Simulation summary

When ordered AlTe0.25Se0.5S0.25 (No. 156) (+0.75% shear, axes [1-100] and [0001]) is calculated with PBE+D4, the calculated smallest direct gap is 1.203 eV. We ran PBE+D3(BJ) on alpha-ZrNI and found that its lowest optical phonon at the zone centre (negative if imaginary) is 40.07 cm⁻¹.